C₃H₉In (space group P4₂/n) (under 3 GPa) was studied in HSE06+D3(BJ), where its electron band mass equals 0.76 mₑ.